{"formula": "NiRhCo2", "sg": "R-3m, no. 166", "xc": "MACE-MPA-0 (machine-learned potential)", "shear modulus (Hill average) [GPa]": 106.8, "Young's modulus (Hill average) [GPa]": 272.8, "elastic constant C11 [GPa]": 386.5, "elastic constant C12 [GPa]": 142.8, "elastic constant C13 [GPa]": 108.3, "elastic constant C33 [GPa]": 351.3}
{"formula": "Mo3Ag", "sg": "Pm-3n, no. 223", "xc": "EAM (force field)", "shear modulus (Hill average) [GPa]": 113.5, "Young's modulus (Hill average) [GPa]": 295.8, "elastic constant C11 [GPa]": 440.2, "elastic constant C12 [GPa]": 154.1, "elastic constant C44 [GPa]": 97.21}
{"formula": "BAlP2", "sg": "P-4m2, no. 115", "xc": "r2SCAN", "shear modulus (Hill average) [GPa]": 82.11, "Young's modulus (Hill average) [GPa]": 199.6, "elastic constant C11 [GPa]": 232.2, "elastic constant C12 [GPa]": 29.95, "elastic constant C13 [GPa]": 72.02}
{"formula": "K2AgF4", "sg": "I4/mmm, no. 139", "xc": "PET-MAD-S 1.6 (machine-learned potential)", "shear modulus (Hill average) [GPa]": 15.66, "Young's modulus (Hill average) [GPa]": 42.08, "elastic constant C11 [GPa]": 70.98, "elastic constant C12 [GPa]": 21.41, "elastic constant C13 [GPa]": 35.96, "elastic constant C33 [GPa]": 80.64}